## LiMgP [P4/nmm]
r2SCAN meta-GGA results
Hill shear modulus: 50.02 GPa
E_VRH: 118.0 GPa
elastic stiffness constant C11: 156.0 GPa
elastic stiffness constant C12: 5.09 GPa
elastic stiffness constant C13: 27.34 GPa

## Co2FeNiPt4 [P2/m]
EAM (force field) results
Hill shear modulus: 60.59 GPa
E_VRH: 166.7 GPa
VRH Poisson's ratio: 0.376
longitudinal acoustic velocity (polycrystalline average): 4.304 km/s
aggregate shear-wave velocity VS: 1.920 km/s
elastic Debye temperature θD: 275.8 K

## BaPb3S4 [Cmmm]
PET-OMat-S (machine-learned potential) results
Hill shear modulus: 25.69 GPa
E_VRH: 65.94 GPa
VRH Poisson's ratio: 0.283
longitudinal acoustic velocity (polycrystalline average): 3.641 km/s
aggregate shear-wave velocity VS: 2.002 km/s
elastic Debye temperature θD: 216.9 K

## Al4CuLa2Pd3 [P-4m2]
PET-OMAD-S (machine-learned potential) results
Hill shear modulus: 7.84 GPa
E_VRH: 22.90 GPa
elastic stiffness constant C11: 114.5 GPa
elastic stiffness constant C12: 82.56 GPa
elastic stiffness constant C13: 83.10 GPa
elastic stiffness constant C33: 124.1 GPa

## ORa [F-43m]
r2SCAN meta-GGA results
Hill shear modulus: 7.90 GPa
E_VRH: 22.45 GPa
ΔE relative to the B1 phase: 79.07 meV/atom
VRH Poisson's ratio: 0.421
longitudinal acoustic velocity (polycrystalline average): 2.878 km/s

## Co2MnZn3 [Cmmm]
MACE-MPA-0 (machine-learned potential) results
Hill shear modulus: 51.84 GPa
E_VRH: 137.2 GPa
VRH Poisson's ratio: 0.324
longitudinal acoustic velocity (polycrystalline average): 4.982 km/s
aggregate shear-wave velocity VS: 2.545 km/s
elastic Debye temperature θD: 363.3 K

## Ag5Ti [P4/mmm]
MACE-MPA-0 (machine-learned potential) results
Hill shear modulus: 25.70 GPa
E_VRH: 70.15 GPa
elastic stiffness constant C11: 128.5 GPa
elastic stiffness constant C12: 49.47 GPa
elastic stiffness constant C13: 78.49 GPa
elastic stiffness constant C33: 111.3 GPa

## half-Heusler HfNiSn [F-43m]
r2SCAN meta-GGA results
Hill shear modulus: 86.52 GPa
E_VRH: 215.0 GPa
elastic stiffness constant C11: 266.0 GPa
elastic stiffness constant C12: 75.72 GPa
elastic stiffness constant C44: 81.21 GPa
experiment: shear modulus 65.9 GPa (half-Heusler, isotropic polycrystal, printed as c44, RUS), Young's modulus 161.1 GPa (half-Heusler, polycrystal, RUS)